Simulation summary

Calculations on Si-N bond scission by aqueous HF in Si(NHSiH3)F2-NHSiH3 (a model cluster for Si3N4) (3 further explicit waters, etchant at 1 mol/L, associative path) with ωB97M-V/SMD//B3LYP-D4 (remark: this method missed its lab check) yield an electronic energy of the third transition state relative to the separated reactants (Si-O forms) of -54.6 kJ/mol.

Calculations on the aqueous-phase oxidation of In(OH)2(H2O)-PH2 (a model cluster for InP) with H2O2 at the In-P bond (no further explicit waters, etchant at 1 mol/L, multistep oxidation) with ωB97M-V/SMD//B3LYP-D4 (remark: this method missed its lab check; probably too high, as this functional overestimates saddles with a long O-O bond; includes the metal's uptake of water; the metal may hold too few waters) yield an electronic energy of the third transition state relative to the separated reactants (P-O forms, In-P breaks, O-O breaks and H transfer) of 89.2 kJ/mol.

Calculations on the Sn–O bond-breaking step in the wet etching of SnO2 (modeled by the Sn(OH)3-OSn(OH)3 cluster) by aqueous HO2⁻ with retention of the etchant's O–O bond (3 further explicit waters, etchant at 1 mol/L, a path on which the metal first binds the new group) with ωB97M-V/SMD//B3LYP-D4 (remark: this method missed its lab check; no saddle was found, so a constrained structure stands in for it; includes the metal's uptake of water; the metal may hold too few waters; forms with a further bridge, which can be much lower, were left out) yield an electronic energy of the third transition state relative to the separated reactants (Sn-O breaks) of -178.3 kJ/mol.

Calculations on the aqueous cleavage of the B-O bond of B(OH)F-OSi(OH)3 (a cluster model of borosilicate glass) by HF with H3PO4 (3 further explicit waters, etchant at 1 mol/L, its parts already together, associative path) with ωB97M-V/SMD//B3LYP-D4 (remark: this method missed its lab check; no saddle was found, so a constrained structure stands in for it) yield an electronic energy of the third transition state relative to the separated reactants (B-O breaks and 2 H transfers) of -33.6 kJ/mol.